First-principles data

antifluorite magnesium stannide(111) by r2SCAN -> E<sub>vac</sub> − E<sub>VBM</sub> 3.39 eV